{"compound": "ordered Mg0.5Cd0.5S", "space_group": "#26", "method": "DFT-HSE06", "unit-cell parameter a [Å]": 4.100, "lattice constant b [Å]": 7.079, "unit-cell parameter c [Å]": 6.628, "crystallographic density D_x [g cm⁻³]": 3.467, "mean nearest-neighbour (NN) spacing [Å]": 2.475, "minimum nearest-neighbour distance [Å]": 2.450}
{"compound": "MoNi9Al2", "space_group": "#123", "system": "zinc substituting for nickel (site 3 of 4), site fraction 1/36", "method": "DFT-r2SCAN", "unit-cell parameter a [Å]": 3.570, "unit-cell parameter c [Å]": 10.55, "average bond length at the dopant site (12 nearest neighbors) [Å]": 2.537, "change in cell volume per atom [%]": 0.527}
{"compound": "AgCuInGaSe4", "space_group": "#82", "system": "mercury substituting for indium, site fraction 1/4", "method": "DFT-r2SCAN", "unit-cell parameter a [Å]": 5.881, "unit-cell parameter c [Å]": 11.43, "average bond length at the dopant site (4 nearest neighbors) [Å]": 2.665, "change in cell volume per atom [%]": -0.057}
{"compound": "YCuAl", "space_group": "#157", "system": "indium substituting for aluminum, site fraction 1/9", "method": "DFT-r2SCAN", "unit-cell parameter a [Å]": 7.065, "unit-cell parameter c [Å]": 4.010, "average bond length at the dopant site (12 nearest neighbors) [Å]": 3.024, "change in cell volume per atom [%]": 1.134}